Computed values

HSE06-D3(BJ)//r²SCAN+rVV10 predicts that the etch reaction HfO2(s) + 4 CH3COOH(g) → Hf(CH3COO)4(g) + 2 H2O(g) of HfO2 bulk [P21/c] (remark: only r2SCAN+rVV10 has a lab check's verdict) has an overall reaction energy, normalised to the number of atoms removed of 0.61 eV. RPBE//r²SCAN+rVV10 predicts that the reaction La* + 3 F* + 2 Al(CH3)3(g) → La vacancy + LaF(CH3)2(g) + 2 AlF(CH3)2(g) at a top La atom (originally bonded to 9 F) on LaF3(0001) (1.33 nm² cell) (remark: r2SCAN+rVV10 missed its lab check on which materials etch) has an overall reaction energy, normalised to the number of atoms removed of 4.52 eV. rev-vdW-DF2//r²SCAN+rVV10 gives the etch reaction NiCl2(s) + H2O(g) → NiCl(OH)(g) + HCl(g) of NiCl2 bulk [R-3m] (remark: only r2SCAN+rVV10 has a lab check's verdict) an overall reaction energy, normalised to the number of atoms removed of 2.74 eV. rev-vdW-DF2//r²SCAN+rVV10 gives the reaction Zn* + 2 F* + 2 NH3(g) → Zn vacancy + Zn(NH2)2(g) + 2 HF(g) at a top Zn atom (originally bonded to 4 F and 1 O) on fluorinated wurtzite ZnO(10-10) with 11.9 F/nm² (1.34 nm² cell) (remark: r2SCAN+rVV10 missed its lab check on which materials etch; the surface is metastable, as it has a lower form) an overall reaction energy, normalised to the number of atoms removed of 3.22 eV. rev-vdW-DF2//r²SCAN+rVV10 predicts that the reaction Al* + 3 F* + 2 CH4(g) → Al vacancy + AlF(CH3)2(g) + 2 HF(g) at a top Al atom (originally bonded to 4 F and 2 O) on amorphous AlOF (in a rebuilt form of the surface, 1.39 nm² cell) (remark: r2SCAN+rVV10 missed its lab check on which materials etch; one site of one small amorphous model) has an overall reaction energy, normalised to the number of atoms removed of 8.30 eV. rev-vdW-DF2//r²SCAN+rVV10 predicts that the reaction Rh* + 2 HCl(g) + CO(g) → RhCl2(CO)(g) + H2(g) at the added Rh atom (originally bonded to 3 Rh) on Rh(111) carrying one adatom (1.55 nm² cell) (remark: not checked against measurements; its electronic state is in doubt; r2SCAN+rVV10's magnetism here may be an artefact) has an overall reaction energy, normalised to the number of atoms removed of -0.75 eV. HSE06-D3(BJ)//r²SCAN+rVV10 predicts that the etch reaction ZrF4(s) + HBr(g) → ZrF3Br(g) + HF(g) of bulk ZrF4 [C2/c] (remark: only r2SCAN+rVV10 has a lab check's verdict) has an overall reaction energy, normalised to the number of atoms removed of 2.41 eV. HSE06-D3(BJ)//r²SCAN+rVV10 predicts that the reaction Hf* + 4 F* + 4 HCl(g) → Hf vacancy + HfCl4(g) + 4 HF(g) at a top Hf atom (originally bonded to 6 F) on HfF4(100) (1.52 nm² cell) (remark: r2SCAN+rVV10 missed its lab check on which materials etch) has an overall reaction energy, normalised to the number of atoms removed of 3.72 eV. rev-vdW-DF2//r²SCAN+rVV10 predicts that the reaction Al* + 3 F* + pyridine(g) → Al vacancy + AlF3(py)(g) (py = pyridine) at a top Al atom (originally bonded to 3 O and 3 F) on fluorinated α-Al2O3(0001) with 15.3×10¹⁴ F/cm² (1.37 nm² cell) (remark: not checked against measurements) has an overall reaction energy, normalised to the number of atoms removed of 2.17 eV. HSE06-D3(BJ)//r²SCAN+rVV10 gives the etch reaction CuCl(s) + 2 CNCH3(g) → CuCl(CNCH3)2(g) of CuCl bulk [F-43m] (remark: only r2SCAN+rVV10 has a lab check's verdict) an overall reaction energy, normalised to the number of atoms removed of -0.29 eV. rev-vdW-DF2//r²SCAN+rVV10 gives the reaction Sc* + 3 F* + SiCl4(g) → Sc vacancy + ScF2Cl(g) + SiFCl3(g) at a top Sc atom (originally bonded to 6 F) on ScF3(100) at its sixfold site (1.62 nm² cell) (remark: r2SCAN+rVV10 missed its lab check on which materials etch; includes a rearrangement of the surface; the vacancy's form may be peculiar to r2SCAN+rVV10) an overall reaction energy, normalised to the number of atoms removed of 4.02 eV. rev-vdW-DF2//r²SCAN+rVV10 gives the reaction Zn* + 2 Cl* + CH4(g) → Zn vacancy + ZnCl(CH3)(g) + HCl(g) at a top Zn atom (originally bonded to 4 Cl) on (100) facet of δ-ZnCl2 (1.82 nm² cell) (remark: r2SCAN+rVV10 missed its lab check on which materials etch) an overall reaction energy, normalised to the number of atoms removed of 3.47 eV. HSE06-D3(BJ)//r²SCAN+rVV10 gives the reaction Ga* + 3 F* + 2 Hhfac(g) → Ga vacancy + GaF(hfac)2(g) + 2 HF(g) at a top Ga atom (originally bonded to 5 F) on glassy GaF3 (1.39 nm² cell) (remark: r2SCAN+rVV10 missed its lab check on which materials etch; one site of one small amorphous model) an overall reaction energy, normalised to the number of atoms removed of 1.79 eV. RPBE//r²SCAN+rVV10 gives the reaction Hf* + 4 F* + 3 Hhfac(g) → Hf vacancy + HfF(hfac)3(g) + 3 HF(g) at a top Hf atom (originally bonded to 5 F and 1 O) on a-HfO2 with 6.7 F/nm² (1.19 nm² cell) (remark: r2SCAN+rVV10 missed its lab check on which materials etch; one patch of a glass that a learned potential made; the surface is metastable, as it has a lower form) an overall reaction energy, normalised to the number of atoms removed of 2.34 eV. rev-vdW-DF2//r²SCAN+rVV10 predicts that the reaction Al* + 3 F* + Hhfac(g) → Al vacancy + AlF2(hfac)(g) + HF(g) at a top Al atom (originally bonded to 5 F) on glassy AlF3 (1.39 nm² cell) (remark: r2SCAN+rVV10 missed its lab check on which materials etch; one site of one small amorphous model) has an overall reaction energy, normalised to the number of atoms removed of 2.88 eV. HSE06-D3(BJ)//r²SCAN+rVV10 gives the reaction In* + 3 F* + C2H6(g) → In vacancy + InF2(C2H5)(g) + HF(g) at a top In atom (originally bonded to 3 O and 3 F) on fluorinated bixbyite In2O3(111), with 3.4 F per nm² (1.78 nm² cell) (remark: r2SCAN+rVV10 missed its lab check on which materials etch) an overall reaction energy, normalised to the number of atoms removed of 6.50 eV.